Task: estimate the r²SCAN result for an O atom (bonded to 2 In, 1 Ga and 1 Zn; to 2 In and 1 Ga without the defect; 3.73 Å from the defect) at an O vacancy holding one H (charge +1; as H on metal; the missing O was bonded to 1 In and 2 Zn; nearest metals Zn at 1.8 Å, In at 2.2 Å, Zn at 2.3 Å, In at 2.8 Å and Ga at 3.1 Å) in amorphous InGaZnO4 (cooled at 270 K/ps) (remark: such values missed their lab check; a learned potential made the glass; includes a lasting rearrangement of the glass).
Answer: C_Q(¹⁷O) 5.16 MHz and quadrupolar asymmetry parameter ηQ 0.44